Computed values

Calculations on dissociative ionization of gaseous AlH3 into AlH2 + H⁺ + 2 e⁻ by electron impact with PBE0-D3(BJ)//ωB97X-D3(BJ) (remark: not checked against measurements) yield a thermodynamic energy threshold E_thr at 0 K of 17.01 eV.